Computed values

HfZr2SnO8 (space group C222) | PBE | me* 1.05 mₑ